Computed values

C2H6Cl3O2Ta [P-1] by r²SCAN+rVV10 -> E_hull 103 meV atom⁻¹, cohesive energy E_c 4.36 eV per atom, density ρ 3.15 g/cc, formation energy E_f calculated with spin–orbit coupling (SOC) -0.972 eV per atom